Computed values

DFT (r2SCAN) gives the (121) face of tetragonal ScZr4Os5 in P4/m a workfunction of 4.34 eV.
r2SCAN, quasi-harmonic to first order gives Pd16Se7 in I-43m an α_V/3 at 300 K (r2SCAN) of 11.1 ×10⁻⁶ K⁻¹, a r²SCAN mean coefficient of linear thermal expansion (CLTE) between 300 and 1000 K of 11.5 ×10⁻⁶ K⁻¹, an average Grüneisen parameter at 300 K (r2SCAN) of 1.78 and a constant-volume thermal pressure coefficient at 300 K from the r2SCAN functional of 4.14 MPa/K.